We ran RPBE on r2SCAN+rVV10 geometries on one Ta atom on free-standing pristine monolayer 1H-WSe2, at 2% biaxial tension (remark: not checked against measurements; the top is a crossing of two electronic states; assumes that the spin changes freely) and found that its barrier to pass through the sheet from its deepest site is 2.42 eV.
When one V atom on free-standing monolayer 1H-WSe2 with O in place of one Se of the upper face is calculated with rev-vdW-DF2 on r2SCAN+rVV10 geometries (remark: not checked against measurements; the path crosses beside the opening; assumes that the spin changes freely; a lower state that displaces an atom of the sheet isn't counted), the barrier to pass through the sheet from its deepest site is 1.56 eV.